Task: estimate the PBEsol result for the band of the bend of SiH bonded to three Si (4 modes per cell) at the reacting site after the step O-H* + MoO2Cl2 → O-MoO2Cl* + HCl on Si(100)-(2×1) with 0.5 ML OH and 0.5 ML H (one of each on every dimer, OH all on one side of the row) (in-plane cell area of 1.2 nm²) (remark: not checked against measurements; the product may have lower forms; rough, from few k-points).
Answer: total in-plane IR intensity per cell (both components added) 1100 km/mol

Q: What does transition-state theory on r²SCAN+rVV10 give for Si2Cl6 adsorbed on a full inhibitor layer of butanethiol (bound by BuSH → C4H9* + S* + ½ H2; 2.7 per nm²), less one molecule per cell, on clean W(110) (A = 1.48 nm² per cell) (remark: not checked against measurements; with estimated vibrations)?
A: The log10 of the molecular desorption rate constant in s⁻¹ at 250 °C is 12.6.

Q: What does HSE06 ΔSCF on r²SCAN+rVV10 geometries give for a surface C atom (bonded to 3 H, and to F of the adsorbate; 1.4 Å below the adsorbate-free surface's top heavy atom) beside reacted XeF2 (split into Xe (with no bond to the surface), CH3F (with CH3 from the slab, with no bond to the surface) and F (on Si)) on a-SiO2 (4.1 Si-CH3/nm²) (surface coverage 0.69 nm⁻²) (remark: its lab check passed, but had no case like this; one small patch, and a learned potential made the glass; other products may be lower)?
A: The C 1s core-electron binding energy (CEBE) from the adsorbate-free substrate's vacuum level on a scale anchored to one measured line is 291.91 eV.

Task: estimate the transition-state theory on RPBE//r²SCAN+rVV10 result for the etch step (*Ge)2GeF2 + HCl(g) → (*Ge)GeClF2 + *GeH (HCl breaking the Ge-Ge back bond; once the site has reacted with 1 HF) on Ge(100)-(2×1), with one H on each dimer atom (1.28 nm² cell) (remark: r2SCAN+rVV10 missed its lab check on barriers).
Answer: log10 reaction rate (s⁻¹ per free site, from gas, 1 Torr, 25 °C) -27.9, log10 reaction rate (s⁻¹ per free site, from gas, 1 Torr, 250 °C) -14.6 and log10 reaction rate (s⁻¹ per free site, from gas, 1 Torr, 600 °C) -7.4

Q: What does HSE06 on r²SCAN geometries give for a Ga atom (neighbours O at 1.82, 1.84, 1.86 and 1.87 Å; nearest metal Zn at 2.98 Å; 1.94 Å from the defect) at an O vacancy (charge +2; the missing O was bonded to 1 In and 2 Ga; nearest metals Ga at 1.9 Å, Ga at 2.2 Å, In at 2.3 Å, Zn at 2.8 Å and Zn at 2.9 Å) in amorphous InGaZnO4 (remark: such values missed their lab check; a learned potential made the glass; the sign means little, as η is near 1)?
A: The ⁷¹Ga quadrupolar coupling constant C_Q is 10.8 MHz and the asymmetry parameter of the nuclear quadrupole interaction is 0.95.

Q: What does r²SCAN+rVV10 give for Cu_4 on ML 1T-PtSe2 (most stable cluster geometry obtained, surface reaction not included) (remark: this method missed its lab check; rests on an intact structure that is metastable against reacting with the surface)?
A: The reaction energy for cluster(N) → cluster(N−1) + isolated adatom, all adsorbed is 0.87 eV.

Q: What does r²SCAN+rVV10//rev-vdW-DF2 give for the cleavage of HF* to F* + H* on Mo(110) with a preadsorbed O adlayer of areal density 10.7 nm⁻² (in-plane cell area 1.12 nm²) (remark: not checked against measurements; the layer rearranges into a lower form than its reference; the layer has a lower arrangement that the search missed)?
A: The ΔE_r (each adsorbed species calculated separately) is -1.38 eV.

Q: What does r²SCAN-D4/SMD//B3LYP-D4 with no outer waters give for the formation of trigonal bipyramidal [ZrCl(OH)3(H2O)] (singlet) from distorted octahedral [ZrCl(OH)3(H2O)2] (singlet) in water (liquid water as the balancing species) (remark: not checked against measurements)?
A: The ΔG° at 25 °C is 26.4 kJ/mol.

Task: estimate the HSE06 on r²SCAN geometries result for an O atom (bonded to 3 In; 3.38 Å from the defect) at an O vacancy (charge 0; the missing O was bonded to 2 In and 1 Ga; nearest metals In at 2.2 Å, In at 2.3 Å, Ga at 2.9 Å, In at 3.0 Å and Zn at 3.4 Å) in a-InGaZnO (In:Ga:Zn = 2:3:1) (remark: such values missed their lab check; a learned potential made the glass; it may ionize in a larger cell; the sign means little, as η is near 1).
Answer: C_Q(¹⁷O) -4.47 MHz

Task: estimate the rev-vdW-DF2//r²SCAN+rVV10 result for the reaction O-H* + MoCl5 → O-MoCl4* + HCl at a full inhibitor layer of phenol (bound by phenol + OH* → C6H5O* + H2O; 3.6 per nm²) on amorphous Al2O3 surface bearing 7.2 OH groups per nm² (A = 1.11 nm² per cell) (remark: not checked against measurements; one patch of a glass that a learned potential made; the slab has a lower form).
Answer: reaction energy from the separated reactants to the adsorbed products 1.51 eV and energy of the separated products relative to the separated reactants 0.00 eV

Task: estimate the r²SCAN+rVV10 result for tetragonal (P42/nmc) HfO2 co-doped with 3.12 at.% Lu and 3.12 at.% Ta (cation basis) (cell and ions relaxed to zero stress, single Hf30LuTaO64 SQS cell).
Answer: effective coordination number of lutetium 7.4, average bond distance of Lu to its bonded neighbors 2.261 Å, effective coordination number of hafnium 6.6, average bond distance of Hf to its bonded neighbors 2.136 Å, effective coordination number of tantalum 5.0 and average bond distance of Ta to its bonded neighbors 1.965 Å

Q: What does rev-vdW-DF2 give for CH3F adsorbed on Si-terminated Mo3Si(110)?
A: The shortest F-Mo distance (adsorbate F, surface Mo) is 2.56 Å, the intramolecular C–H bond length of the adsorbed species is 1.10 Å and the intramolecular C–F bond length of the adsorbed species is 1.42 Å.

Task: estimate the rev-vdW-DF2 result for the formation of CH3CHCH3* and an adsorbed hydrogen atom from CH3CH2CH3* on silicon-terminated C49-type TiSi2(021) (Miller indices for a < c < b).
Answer: length of the breaking C-H bond in the transition state 1.65 Å, abs(ν_imag) at the TS, rigid slab 1094 1/cm, net charge on the adsorbate at the saddle point (Bader partitioning) -0.41 e and E_ZPE(TS) − E_ZPE(IS) -0.17 eV

Task: estimate the HSE06 result for interstitial carbon near the 4H-SiC(11-20)/SiO2 interface (0.9 Å into the amorphous SiO2 from interface 1, bonded to 1 C + 2 Si at charge +2, bonded to 1 C + 2 Si at charge -2, Fermi level at the VBM of 4H-SiC, against graphite) (remark: one site in one model; includes a wider rearrangement of the stack; not checked against measurements).
Answer: formation energy (q = 0) 4.19 eV

Q: What does optB88-vdW//rev-vdW-DF2 give for a C5H5 adsorbate layer on the ruthenium (10-15) surface (in-plane cell area 1.35 nm²) (remark: not checked against measurements; lies above a mixture of thinner and denser layers in rev-vdW-DF2)?
A: The mean reaction energy per adsorbate for forming the adlayer from CH4(g) and H2(g), at 3.7 nm⁻² is 4.27 eV.

Q: What does HSE06 on r²SCAN+rVV10 geometries give for non-polar orthorhombic (Pbcn) HfO2 with Zr on 25% of the cation sites, with the dopants filling adjacent cation planes in turn, normal to the polar phase's a axis (σ = 0, Hf24Zr8O64 supercell)?
A: The calculated band gap (counting any defect levels) is 6.29 eV.

Q: What does r²SCAN+rVV10 give for polar o-phase (Pca21) Hf0.5Zr0.5O2 containing uncompensated O vacancies at a site concentration of 1.56% ((111) film, ε_xx = ε_yy = -2%, single SQS cell (Hf16Zr16O63))?
A: The mass per unit volume is 8.456 g cm⁻³ and the effective infrared-active mode frequency is 325 1/cm.

Task: estimate the LAK + Landauer transport result for Ta at the Σ11 (113)[1-10] symmetric tilt grain boundary in fcc Rh (substituting for Rh, 2.78 solute atoms per nm²) (remark: the same calculation in r2SCAN missed its lab check on pure metals' clean boundaries; the solute hardly binds there; the solute's site lies off the boundary plane; may not be converged).
Answer: ΔRA relative to the clean boundary 0.112 fΩ m², ASR (area-specific resistance) 0.298 fΩ m², average probability of electron reflection 41.5 % and Landauer–Büttiker conductance per unit area 1.395 ×10¹⁵ S/m²

Q: What does rev-vdW-DF2 give for atomic I adlayer on Al-terminated θ-CuAl2(001) (in-plane cell area 1.46 nm²)?
A: The Φ(θ = 6.2 nm⁻²) is 4.96 eV, the average net Bader charge on each adsorbate at 6.2 nm^-2 is -0.66 e, the Φ(θ = 6.8 nm⁻²) is 4.96 eV and the average net Bader charge on each adsorbate at 6.8 nm^-2 is -0.66 e.

Q: What does ωB97X-D3(BJ) give for gaseous FeH2⁻ (quartet, anion of: iron dihydride)?
A: The zero point energy (ZPE) is 0.239 eV.

Q: What does r²SCAN on HSE06 geometries give for a carbon-for-oxygen substitution in monoclinic HfO2 (No. 14) (charge +1, spin 1/2, on the O site with 3 Hf at a mean 2.08 Å, about C1 symmetry, nucleus: Hf with 7 O at 2.05 to 2.24 Å, 3.03 Å from the atom with the most spin)?
A: The ∫(ρ↑ − ρ↓) dV over the atom's Voronoi cell is 0.009 electrons.

Task: estimate the B3LYP-D4/C-PCM result for the second intermediate in the aqueous cleavage of the Si-N bond of Si(NHSiH3)2(NH2)-NHSiH3 (a cluster model of silicon nitride) by HF2⁻ (3 further explicit waters, etchant at 1 mol/L, associative path; at this point: adduct).
Answer: Si-N bond distance (bond to the leaving group) 1.853 Å, Si–F bond distance (new bond) 1.745 Å and bond angle between the newly attached and departing groups 89 °

Q: What does r2SCAN give for an O atom (bonded to 2 In and 1 Ga; 2.88 Å from the defect) at an O vacancy holding two H (charge +2; as one H on metal and a hydroxyl; the missing O was bonded to 2 In and 2 Zn; nearest metals In at 2.0 Å, Zn at 2.2 Å, In at 2.4 Å, Zn at 2.7 Å and Zn at 3.1 Å) in a-InGaZnO (In:Ga:Zn = 3:1:1) (remark: not checked against measurements; a learned potential made the glass; without the cell's charged background, about 0.2 eV higher per unit of positive charge; with the core hole its sign may differ)?
A: The initial-state ΔBE(O 1s) vs. the O mean in the defect-free film is 0.25 eV and the initial-state O 1s core-level shift (CLS) from the same atom's binding energy in the pristine structure is 0.18 eV.

Q: What does LAK + Boltzmann transport with a constant mean free path give for ordered Mg0.75Hg0.25 (No. 194) (relaxed using the r2SCAN functional) (remark: the same calculation in r2SCAN missed its lab check; a component's sign depends on the scattering that is assumed)?
A: The initial slope dρ_H/dB of the ordinary Hall resistivity for B ∥ a at 295 K (negative if electron-like) is -6.74 ×10⁻¹⁰ m³/C, the ordinary Hall coefficient R_0 in the low-field limit (T = 295 K, H ∥ c, negative for electrons) is -0.578 ×10⁻¹⁰ m³/C and the 295 K ordinary Hall coeff. (low field, avg. over directions, − for electrons, + for holes) is -4.69 ×10⁻¹⁰ m³/C.

Q: What does DD-r²SCAN give for the germanium–oxygen complex (Ge_{Ga}–O_{N}) in wurtzite GaN (charge-state-specific ground-state geometry) (remark: not checked against measurements)?
A: The relaxation volume in charge state 0 is 4.3 Å³, the biaxial strain coefficient of the formation energy, (001) plane, tensile strain positive, charge state q = 0 is -128 meV/%, the dE_f/dε for uniaxial stress ∥ [100] (ε > 0 in tension, q = 0, min. over orientations) is -75 meV/% and the strain derivative of the defect formation energy for uniaxial stress along [100] (tensile strain positive), charge state 0, maximum over defect orientations is 21 meV/%.

Q: What does PBEsol give for HfO2 (polar orthorhombic, Pca2_1) co-doped with Gd on 6.25% and Sc on 6.25% of cation sites, with charge-compensating vacancies on 3.12% of the O sublattice (cell and ions relaxed to zero stress, single Hf28Gd2Sc2O62 SQS cell) (remark: not checked against measurements)?
A: The a lattice parameter is 5.234 Å, the b-axis length is 5.035 Å and the lattice constant c is 5.087 Å.

Task: estimate the LDA result for monoclinic Hf0.5Zr0.5O2 (P21/c) alloyed with Ti at 6.25% of the metal sites (in-plane cell vectors of the polar phase's (001) plane scaled by +1% biaxial strain, own orientation of lowest energy, one special quasi-random Hf15Zr15Ti2O64 cell) (remark: not checked against measurements).
Answer: smallest pseudocubic lattice constant 5.026 Å, intermediate pseudo-cubic cell parameter 5.163 Å and pseudocubic long-axis length 5.237 Å

Task: estimate the LAK on r²SCAN geometries result for a Zn atom (neighbours O at 1.96, 1.99, 2.00 and 2.01 Å; nearest metal Zn at 2.80 Å; 3.87 Å from the defect) at an O vacancy (charge +1; the missing O was bonded to 4 Zn; nearest metals Zn at 1.5 Å, Zn at 2.0 Å, Zn at 2.0 Å, Zn at 2.9 Å and Zn at 3.5 Å) in amorphous Ga-Zn oxide (Ga:Zn = 1:5) (remark: a learned potential made the glass; this form is never the stable one in HSE06).
Answer: N_s↑ − N_s↓ in the atom's PAW sphere 0.001 electrons, spin-up minus spin-down p occupancy of the atom's PAW sphere 0.000 electrons and d component of the site-projected spin magnetisation (PAW sphere) 0.002 electrons

Task: estimate the r2SCAN result for a Zn atom (bonded to 3 O; to 4 O without the defect; 3.74 Å from the defect) at interstitial H (charge -1; as a hydroxyl; nearest metals Ga at 2.5 Å, In at 2.5 Å, In at 2.6 Å, In at 2.7 Å and Zn at 2.8 Å) in a-InGaZnO (In:Ga:Zn = 1:1:4) (remark: not checked against measurements; a learned potential made the glass; it may ionize in a larger cell; metals trap two of the electrons, and in HSE06 such forms are almost never as stable as charge +1; includes a lasting rearrangement of the glass; without the cell's charged background, about 0.2 eV higher per unit of positive charge; with the core hole its sign may differ).
Answer: initial-state ΔBE(Zn 1s) vs. the Zn mean in the defect-free film 0.73 eV and initial-state Zn 1s core-level shift (CLS) from the same atom's binding energy in the pristine structure 0.82 eV

Task: estimate the scalar-relativistic r²SCAN result for an isolated system of one neutral phosphorus atom and one neutral molybdenum atom (μ < 0 if Mo is δ−, lowest-energy electronic solution found).
Answer: net electric dipole at a pair distance of 1.8 Å 2.42 D and net electric dipole at a pair distance of 2 Å 3.16 D

Q: What does LC-ωPBE-D3(BJ)/SMD//B3LYP-D4 give for the aqueous cleavage of the Si-Ge bond of SiH2(GeH3)-GeH3 (a cluster model of SiGe) by NH3 (3 further explicit waters, etchant at 1 mol/L, direct path with no adduct) (remark: this method missed its lab check; no saddle was found, so a constrained structure stands in for it)?
A: The Gibbs energy at 25 °C of transition state 1 (Si–N formation with Si–Ge scission) with respect to the infinitely separated reactants is 134.7 kJ/mol.

Q: What does HISS give for N_O in amorphous In-Ga-Zn-O (In:Ga:Zn = 3:1:2) (O site, defect-free cell: d(O–Ga) = 1.85 Å, d(O–Zn) = 2.02, 2.05 Å, d(O–In) = 2.11 Å) (remark: a learned potential made the glass; not checked against measurements, and a related check on crystals missed; a single hole may be bound too weakly; one site in one model)?
A: The charge-state transition level (0/−) under the CBM is 1.09 eV and the acceptor ionization energy (0/−) is 1.96 eV.